r2SCAN shifted to the HSE06 gap run on Li2GeSeS2 in Cmc21, #36 finished: direct absorption onset at α = 1 μm⁻¹ = 3.66 eV, calculated blueshift of the absorption onset from the bandgap = 0.44 eV, direct absorption onset at α = 10 μm⁻¹ = 3.85 eV, α_dir(589 nm) = 0.00 per μm, limiting efficiency of a 0.5-micrometre-thick solar cell based on the direct absorption spectrum = 0.8 %